Calculated properties

[r2SCAN+rVV10] hafnium vanadium oxide (Hf3VO8) (C2/m): largest spin moment on one atom = 0.881 μB
[PET-OMAD-S (machine-learned potential)] platinum boride (Pt2B) (P63/mmc), Sc_{Pt}, substitution level 1/16: substitution energy = -1.9 eV
[r²SCAN] lanthanum rhodium selenide (LaRh6Se8) (R-3), neutral V_{Se} (3-fold site), 30 atoms/cell: mean outward shift of the defect site's first shell of neighbours = -0.077 Å, largest shift of a host atom = 0.154 Å
[LDA] As1 B6 P3 Sb2 (Cm), Se_{Sb} (site 2 of 2), substitution level 1/12 (remark: doubtful): net spin moment of the cell = 0.108 μB, largest spin moment on one atom = 0.054 μB
[MACE-MPA-0 (machine-learned potential)] CaY2In9 intermetallic (P4/mmm), Mg_{In} (site 1 of 4), substitution level 1/18: substitution energy = 0.1 eV
[HSE06] Pt7Ni2 intermetallic, thin film exposing the (11-20) face, thickness ≈ 7 Å, indexed as {211} in the underlying cubic cell, Pd substituted for the outermost Pt: density of states within about 0.2 eV of the Fermi level = 0.468 states/eV per atom, spin polarisation near the Fermi level = -41.14 %, largest spin moment on one atom = 1.500 μB
[r²SCAN] B8P6SbAs (Amm2): calculated band gap = 1.2 eV
[HSE06] titanium aluminum oxide (Ti2AlO) (P63/mmc), neutral V_{Ti}, 32 atoms per supercell, pure elements as reference (remark: doubtful: it includes the strain energy of another functional's geometry): formation energy = 2.0 eV